First-principles data

At the a symmetry test for piezoelectricity level, K₂Ba₂FeNb₃O₁₂ in R3m shows a largest e_33 over all crystal orientations of 0.00 C/m2, a d_33,max of 0.0 pC/N, an abs(d_33) of 0.0 pC/N, a piezoelectric voltage coefficient g_33 along the direction of its maximum of 0.0 mV m/N, a largest shear piezoelectric strain constant of 0.0 pC/N and a hydrostatic piezoelectric strain constant of 0.0 pC/N.
According to r²SCAN, TiSnF₆ in P1 has a largest e_33 over all crystal orientations of 1.82 C/m2, a piezoelectric voltage coefficient g_33 along the direction of its maximum of 124.3 mV m/N, a maximum thickness-mode coupling k_t² for longitudinal bulk acoustic waves of 16.8 % and a maximum e31,f of 1.80 C/m2.
At the r2SCAN+U level, MgNiP₂O₇ in P1 shows a largest e_33 over all crystal orientations of 0.73 C/m2, a d_33,max of 7.8 pC/N, a largest shear piezoelectric strain constant of 14.8 pC/N, a hydrostatic piezoelectric strain constant of 1.9 pC/N and a maximum e31,f of 0.90 C/m2.
According to PBEsol, AlO(OH) in R3m has a largest e_33 over all crystal orientations of 5.36 C/m2, a d_33,max of 18.8 pC/N, a piezoelectric voltage coefficient g_33 along the direction of its maximum of 80.5 mV m/N, a largest shear piezoelectric strain constant of 13.2 pC/N, a hydrostatic piezoelectric strain constant of 21.6 pC/N and a maximum thickness-mode coupling k_t² for longitudinal bulk acoustic waves of 44.0 %.